Q: What does HSE06-D3(BJ)//r²SCAN+rVV10 give for the etch step (*O)3Si(OCH3) + HF(g) + HF(g) → (*O)3SiF + CH3OH(g) + HF(g) (HF replacing OCH3, with a second HF as the proton's relay) on OCH₃-terminated α-cristobalite SiO₂(101) at 4.9 OCH₃ nm⁻² (1.63 nm² cell)?
A: The calculated HOMO–LUMO gap of the thin slab before the step, including surface states is 6.95 eV, the position of the slab's highest filled level prior to reaction, with the vacuum level set to zero is -7.59 eV, the vacuum-referenced lowest unoccupied eigenvalue of the slab prior to the step is -0.64 eV, the calculated electronic band gap of the thin slab model at the end of the step, including surface states, with any evolved gas removed is 7.07 eV, the E_HOMO of the reacted slab (E_vac = 0, any gas product removed) is -7.67 eV and the E_LUMO − E_vac of the slab (after the step, any gaseous product desorbed) is -0.60 eV.